Calculated properties

r²SCAN predicts that SiGe (F-43m) with In on 3.12% of the Ge sites (7.3×10²⁰ cm⁻³) (ordered alloy, periodic array of neutral dopants, at the undoped r2SCAN lattice, no spin-orbit coupling) (remark: the same calculation in HSE06 missed its lab check) has a hole Drude effective mass of 0.324 m₀ and a plasma energy E_p without background dielectric screening of 1.77 eV.
r²SCAN + transition-state theory predicts that interstitial H in amorphous In-Ga-Zn oxide (In:Ga:Zn = 1:1:4) (156-atom sample no. 2) (remark: a learned potential made the glass; not checked against measurements) has a proton-to-deuteron diffusion coefficient ratio at 100 °C of 1.2, a proton-to-deuteron diffusion coefficient ratio at 200 °C of 1.2, a proton-to-deuteron diffusion coefficient ratio at 300 °C of 1.2 and a proton-to-deuteron diffusion coefficient ratio at 400 °C of 1.2.
r²SCAN+rVV10 predicts that the reaction Si-H* + GaEt3 → Si-GaEt2* + C2H6 (ligand exchange on a hydrogen-ended surface) on H/Si(100)-(2×1) with one H at each end of every dimer (1.18 nm² cell) has a TS bond length of the new H-C bond of 1.59 Å, a TS bond length of the new Ga-Si bond of 2.68 Å, a TS bond length of the scissile Si-H bond of 1.85 Å, a TS bond length of the scissile Ga-C bond of 2.20 Å and a lower bound on the magnitude of the unstable-mode frequency at the transition state of 1089 1/cm.
ωB97X-D3(BJ) predicts that gaseous Ni(O)H (name: hydridooxonickel) (remark: a ground state's spin is unsure) has a r(Ni-O) of 1.703 Å, a r(Ni-H) of 1.543 Å and a θ(H–Ni–O) of 155 degrees.
RPBE predicts that C substituting for Al (C_Al) in Al3Hf intermetallic in #139 (the 2b Al site, D022 structure) (remark: not checked against measurements) has a defect formation energy relative to the lowest-energy C site at the Al-rich limit where a native defect becomes spontaneous of 1.44 eV, a defect formation energy relative to the lowest-energy C site at the Hf-rich limit where a native defect becomes spontaneous of 0.72 eV and a formation energy above that of the most favorable C site, for chemical potentials at the middle of their allowed range of 1.08 eV.
r²SCAN+rVV10 predicts that a substrate-free alpha-Al2O3 film (R-3c corundum) with (0001) orientation and 12 layers of cations (indexed on a 4.8 × 4.8 × 13.0 Å cell, bare) (remark: the same calculation in HSE06 missed its lab check; the k-mesh can miss a band edge) has an average bulk-referenced IP of the two surfaces of 6.73 eV.
r²SCAN predicts that the In-Pd pair (In on Ag's site and Pd on Ag's site) in Ag in #225 (108-site supercell, 5.04 Å apart, on lattice sites 5.03 Å apart, sharing 2 host neighbours) has a d_min(Pd-Ag) of 2.88 Å and a Pd off-site displacement of 0.01 Å.
r²SCAN+rVV10 predicts that InMe3 adsorbed on amorphous SiO2 with 4.1 Si-CH3 per nm² (coverage 0.69 per nm², intact) (remark: not checked against measurements; one small patch, and a learned potential made the glass; at best metastable, as a reacted form is lower in r2SCAN+rVV10) has an E_slab+ads − E_slab − E_ads,free of -0.70 eV.
r²SCAN-D4/SMD//B3LYP-D4 predicts that the reaction of Ti(OH)3-NHTi(OH)3 (a model cluster for the oxidized titanium nitride surface) with H2O2 in water that breaks the Ti–N bond without O–O cleavage (3 further explicit waters, etchant at 1 mol/L, a path on which the metal first binds the new group) (remark: this method missed its lab check; includes the metal's uptake of water; the metal may hold too few waters; forms with a further bridge, which can be much lower, were left out) has a Gibbs free energy of the reactant complex relative to the separated reactants at 25 °C of -18.3 kJ/mol, a ΔG_TS1 relative to the sum of the isolated reactants (Ti–O bond making, T = 25 °C) of -10.2 kJ/mol, a relative Gibbs energy of intermediate 1 (bond intact, new group other than H2O on the metal center, 25 °C, separated reactants = 0) of -23.6 kJ/mol, a relative Gibbs energy of TS2 (hydrogen transfer, 25 °C, separated reactants as zero) of -1.7 kJ/mol, a G_rel of intermediate 2 after coordination of a new non-water ligand to the metal and before bond cleavage (25 °C, reference: separated reactants) of -29.8 kJ/mol and a Gibbs free energy at 25 °C of the 3rd intermediate (bond uncleaved, newly coordinated non-aqua ligand on the metal) minus that of the isolated reactants of -82.2 kJ/mol.
ωB97M-V//ωB97X-D3(BJ) gives the OAc⁻ + Ge(OAc) fragmentation channel in DEA to gaseous Ge(OAc)2 (remark: not checked against measurements) a 0 K thermochemical threshold energy of 1.02 eV.
LC-ωPBE gives a Si DB backed by three Si atoms near the Si(001)/Al2O3 interface (0.5 Å into the Si from interface 2, the lower (001) face of Si against Al2O3, total charge 0, reaction: Si• + HF → Si-F + H) (remark: one path at one site in one model; the released atom ends up bonded, not free; an end point may not be fully relaxed; the path dips below its start; the path dips below its end; the products have a lower arrangement; not checked against measurements) a reaction energy (negative = exothermic) of -0.11 eV.
HSE gives oxygen-vacancy–fluorine complex near the interface of an amorphous HfO2 film on amorphous InGaZnO4 (1.0 Å into the amorphous InGaZnO4 from interface 1) (remark: one site in one model; one charge is only metastable; the glass itself may hold the carrier; includes a wider rearrangement of the stack; this method missed its lab check) an E_t − E_v (0/-1), a-InGaZnO4 of 2.69 eV.
r²SCAN+rVV10 predicts that an O vacancy with added F near the interface of amorphous HfO2 on monolayer WSe2 (2.0 Å into the amorphous HfO2 from interface 1) (remark: one site in one model; includes a wider rearrangement of the stack; not checked against measurements) has a binding energy with respect to atomic F (positive = exothermic binding), q = +1 → +1 of 7.42 eV.
r²SCAN+rVV10//rev-vdW-DF2 predicts that the F-transfer step from adsorbed SiH2F to the Mo(111) surface, SiH2F* → SiH2* + F* (remark: the same calculation in rev-vdW-DF2 missed its lab check) has a barrier height from the adsorbed reactant to the transition state of 0.49 eV.
r²SCAN gives Mg-doped rocksalt ZnO with 41.7% of the cation sites substituted (stress-free, one quasi-random Zn28Mg20O48 cell) (remark: the same calculation in r2SCAN+rVV10 missed its lab check) an energy referenced to the wurtzite polymorph of 28.9 meV per formula unit.
HSE06 on r²SCAN geometries predicts that an O atom (bonded to 3 In and 1 Zn at 2.03 to 2.29 Å) in amorphous In-Ga-Zn oxide (In:Ga:Zn = 5:1:6) (defect-free, quenched sample 1) (remark: such values missed their lab check; a learned potential made the glass) has an electric quadrupole coupling constant C_Q of the O-17 nucleus of 3.46 MHz.
RPBE//rev-vdW-DF2 gives loss of one Cl atom from adsorbed SiCl3F to the surface, forming SiCl2F* and Cl*, on Si-terminated MoSi2(112) in the tetragonal phase (remark: the reactant is unbound in this method, so this means little) a barrier height from the adsorbed reactant to the transition state of 0.77 eV.
r²SCAN+rVV10 predicts that the coincidence interface of B20 CoSi(001) with Ru(0001) (matched at 5:15 surface cells, rotated by 11.6°, Ru strained by 2.5% and -1.4%) (remark: the same calculation in r2SCAN missed its lab check; an idealized interface; the interface was relaxed in a higher electronic state; its electronic or magnetic state is unsure) has a work of adhesion (W_adh) of 4.25 J/m2.
rev-vdW-DF2 predicts that O(ads) on H-precovered Co(0001) (fcc-site H, θ_H = 1 ML) (coverage 1.19 per nm²) (remark: not checked against measurements; at best metastable, as a reacted form is lower in r2SCAN+rVV10; a bond of the surface opens) has an E_slab+ads − E_slab − E_ads,free of -4.46 eV and an adsorption energy referenced to half a gas-phase O2 molecule of -1.38 eV.
a collision-limit estimate on PBE0-D3(BJ) predicts that the gas-phase reaction La(tBu)3 → La(tBu)2 + tBu (remark: not checked against measurements) has an upper bound on log10(k∞/s⁻¹) at 200 °C of -4.3, an upper bound on log10(k∞/s⁻¹) at 300 °C of 0.0 and an upper bound on log10(k∞/s⁻¹) at 400 °C of 2.9.
collision theory for hard spheres 5 Å across predicts that the gas-phase ligand exchange MoOF4 + AlI3 → MoOF3I + AlFI2 (remark: not checked against measurements; no saddle was found, and the real rate may be far lower) has a log10 of an upper limit on the rate constant (cm³ molecule⁻¹ s⁻¹) at 100 °C in the high-pressure limit of -9.7, a log10 of an upper limit on the rate constant (cm³ molecule⁻¹ s⁻¹) at 200 °C in the high-pressure limit of -9.7, a log10 of an upper limit on the rate constant (cm³ molecule⁻¹ s⁻¹) at 300 °C in the high-pressure limit of -9.6 and a log10 of an upper limit on the rate constant (cm³ molecule⁻¹ s⁻¹) at 400 °C in the high-pressure limit of -9.6.
transition-state theory on optB88-vdW//r²SCAN+rVV10 (no better than guessing on published processes) gives the initial uptake of MoO2Cl2 after the inhibitor butylphosphonic acid (100 Pa; a layer with a one-molecule gap in each cell wherever it stays) on bare molybdenum(110) versus amorphous SiO2, OH coverage 4.1 nm⁻² (precursor at 10 Pa) (remark: r2SCAN+rVV10 missed its lab check on sticking probabilities; first steps on ideal surfaces, not a film's selectivity; one patch of a glass that a learned potential made; the slab has a lower form; this approach missed its lab check on selectivity; uptake on SiO2 may be too high) a log10 of the uptake selectivity for Mo(110) over SiO2 (ratio of rates) at 250 °C of -12.1.
r²SCAN+rVV10 on rev-vdW-DF2 geometries gives an ordered monolayer of the thiol C11H22S (R-SH → RS* + H*, R = undec-10-enyl, H* on a surface anion) on TiO2 (anatase, (101) surface, no adsorbates) (5.17 molecules per nm², 2 per cell) (remark: this kind of calculation missed its lab check; such changes were mostly too negative; protons moved, so the layer isn't quite the equation's product) a work function shift ΔΦ on coating (vacuum-level step, excluding band bending) of -1.01 eV.
r²SCAN+rVV10 gives non-polar orthorhombic (Pbcn) HfO2 with Y on 6.25% of the cation sites, compensating vacancies on 1.56% of the O sites and uncompensated vacancies on 1.56% of the O sites (stress-free, one quasi-random Hf30Y2O62 cell) (remark: an electronic state is unsure) a Q_Bader(Y), mean of 2.24 e, a Q_Bader(Hf), mean of 2.69 e and a Q_Bader(O), mean of -1.37 e.